DFT results

Formula & Symmetry & System & Functional & Remark & Result \\
\hline
S$_2$Sb$_2$Sn$_2$Te$_3$ & Cm, #8 & - & r²SCANh & - & theoretical band gap 0.49 eV \\
Ti7Ni & Im-3m & - & HSE & - & mean atomic volume 16.0 Å^3/atom \\
Ca$_2$Nb$_2$Ni$_{11}$Pd & I4/mmm, #139 & - & r²SCAN & - & enthalpy of formation -0.06 eV atom⁻¹ \\
AlGaIn2Te4 & Cm & - & PET-OMAD-S (machine-learned potential) & - & mean atomic volume 29.2 Å^3/atom \\
Zr3NbAl2C2 & P3m1 & - & r²SCAN & - & crystal density 5.566 g/cm3; average nearest-neighbor distance 2.439 Å; lattice parameter a 3.258 Å; cell parameter along the c axis 14.43 Å; average distance from the Al site to its 12 nearest neighbors 3.130 Å \\
In2Ga3P4Sb & R3m & -4.5% uniaxial strain along [11-20], other dimensions held & BEEF-vdW & - & strain energy 18.34 meV per atom; uniaxial stress (tension positive) -5.404 GPa \\
NiV$_4$ & Fmmm, #69 & - & SevenNet-0 (machine-learned potential) & - & frequency of the lowest Γ-point optical mode (negative values denote imaginary frequencies) 69.54 cm-1 \\
Bi$_2$Ca$_4$O$_2$Pb & Pmm2, #25 & - & r²SCAN & - & harmonic mean of the directional hole effective masses 0.507 mₑ \\
C4H9N5 & C2/c & -1.5% biaxial strain in the (001) plane & rVV10 & doubtful & harmonic mean of the directional hole effective masses 3.746 mₑ \\
GeIrMoRe & F-43m, #216 & - & GGA-PBEsol & - & enthalpy of formation 0.24 eV atom⁻¹ \\
F$_3$KMg & Pm-3m, #221 & fixed KCdF$_3$ cell & GW (G0W0@PBE) & - & theoretical band gap 9.42 eV \\
Hf2FeIn & P4/mmm & - & OFR2 & - & enthalpy of formation -0.26 eV atom⁻¹ \\